First-principles data

cubic YMg(100) on tetragonal Sr2TiO4(001) / r²SCAN+rVV10 with HSE06 band edges (remark: this method failed a lab check: a barrier's change between two metals on one substrate) / n-type barrier height: -0.0789 eV / p-type barrier height: 3.61 eV
Pm-3m ThTe(111) on P21/c ZrO2(110) / r²SCAN+rVV10 with HSE06 band edges (remark: this method failed a lab check: a barrier's change between two metals on one substrate) / n-type barrier height: 0.550 eV / p-type barrier height: 4.65 eV
C2/m NbAs2(001) on Cmc21 ZrGeTe4(010) / r²SCAN+rVV10 with HSE06 band edges (remark: this method failed a lab check: a barrier's change between two metals on one substrate) / n-type barrier height: 0.338 eV / p-type barrier height: 0.300 eV
InSe monolayer contacted by NiTe2 / r²SCAN+rVV10 with HSE06 band edges (remark: this method failed a lab check: a barrier's change between two contacts, against spectra) / n-type barrier height: 0.521 eV / p-type barrier height: 1.89 eV
orthorhombic Ru5Si3(100) on rhombohedral Al2O3(0001) / r²SCAN+rVV10 with HSE06 band edges (remark: this method failed a lab check: a barrier's change between two metals on one substrate) / n-type barrier height: 4.46 eV / p-type barrier height: 3.73 eV
Zr/In2AsP(110) / r²SCAN with HSE06 band edges (remark: this method failed a lab check: a barrier's change between two contacts on one III–V crystal; this method failed a lab check: a barrier's change between two nitrides or other such compounds on Si or Ge) / n-type barrier height: -0.00641 eV / p-type barrier height: 0.757 eV
Cu(111) bonded to brookite-structured TiO2(110) / r²SCAN+rVV10 with HSE06 band edges / n-type barrier height: 0.437 eV
MoS2 monolayer contacted by Pb(111) / r²SCAN+rVV10 with HSE06 band edges (remark: this method failed a lab check: a barrier's change between two contacts, against spectra) / n-type barrier height: 0.297 eV / p-type barrier height: 1.78 eV
3C-Ag(111) on rhombohedral AlF3(01-12) / r²SCAN+rVV10 with HSE06 band edges (remark: this method failed a lab check: a barrier's change between two metals on one substrate) / n-type barrier height: 1.87 eV / p-type barrier height: 8.87 eV
tetragonal MnGa(110) on cubic C(110), fit 2 / r²SCAN+rVV10 with HSE06 band edges (remark: this method failed a lab check: a barrier's change between two metals on one substrate) / n-type barrier height: 3.96 eV / p-type barrier height: 1.35 eV
Fm-3m Cu(111) on R-3 MgPSe3(0001) / r²SCAN+rVV10 with HSE06 band edges (remark: this method failed a lab check: a barrier's change between two metals on one substrate) / n-type barrier height: 1.51 eV / p-type barrier height: 1.49 eV
Pm-3m PrHg(110) on I4/mmm La2O2Te(103) / r²SCAN+rVV10 with HSE06 band edges (remark: this method failed a lab check: a barrier's change between two metals on one substrate; 4f levels left out) / n-type barrier height: 0.799 eV / p-type barrier height: 1.82 eV